First-principles data

monoclinic Sc2Sb2Se3Te3 (Cm), two-dimensional (2D) nanosheet, layer count 2 / HSEsol+SOC (remark: doubtful) / E_vac − E_CBM 4.21 eV
orthorhombic MgScPt (Pnma) / r2SCAN-L / density of states within about 0.4 eV of the Fermi energy 0.650 states/eV per atom
cubic V3Mo (Fm-3m), Nb_{Mo} defect, on 1 of 8 sublattice sites / r2SCAN+D3(BJ) / density of states within about 0.4 eV of the Fermi energy 1.358 states/eV per atom
rhombohedral CaLa2SnO6 (R-3), Nb_{Sn} defect, on 1 of 4 sublattice sites / BEEF-vdW / net spin magnetization integrated over the cell 0.999 μ_B / largest on-site spin moment 0.561 μ_B
monoclinic ZrTa8Nb2 (C2/m) / DFT (PBEsol) / lowest ω_opt(Γ) (< 0 if imaginary) 66.88 1/cm
rhombohedral InAlSb2 (R3m), (11-20) face, 4.5 Å slab / HSE06@PBE / theoretical lowest direct band-gap energy E_dir 1.948 eV
tetragonal BeAg2GeS4 (I-4), In_{Ge} defect, on 1 of 4 sublattice sites / rev-vdW-DF2 (remark: doubtful: it includes the strain energy of another functional's geometry) / substitution energy E_sub 0.29 eV
In2Al3P3Sb2 (R3m), (11-20) surface, 6.2 Å film / HLE16 / E_vac − E_CBM 5.22 eV
tetragonal NiCu4Ag2Zn (P4/mmm) / DFT (r2SCAN) / cell volume per atom 13.1 Å³ per atom
open-framework Si (Si24), Rh_{Si} defect (site 3 of 3), on 1 of 36 sublattice sites / DFT (r2SCAN) / cell parameter a 3.806 Å / b-axis length 10.70 Å / c lattice constant 12.72 Å / average of the 4 shortest interatomic distances from the doping site 2.321 Å / volume change per atom -0.511 %
orthorhombic CaIrIn4 (Pmma) / DFT (r2SCAN) / theoretical E_gap 0.00 eV
hexagonal Ca3InN3 (P63/m), Vac_{In}× defect, supercell size: 28 atoms, reference: pure elements / r2SCAN+D4 / energy of formation 3.57 eV
tetragonal LaIr2In2 (I4/mmm), (100) face, 6.4 Å slab / vdW-DF-cx / density of states within about 0.2 eV of the Fermi energy 0.778 states/eV per atom
SrAgCrSe3 (P21/m) / r2SCAN+rVV10 / largest on-site spin moment 3.087 μ_B
tetragonal PtPdSn4 (P4/mmm), Cu_{Pt} defect, on 1 of 4 sublattice sites / hybrid DFT (HSE06) / substitution energy E_sub 1.70 eV
Sc3Pt2Ga3, slab model of the (10-10) surface, roughly 12 angstroms thick, using the ordered phase's crystallographic axes, outermost platinum atoms replaced by nickel / DFT (PBEsol) / work function Φ 3.61 eV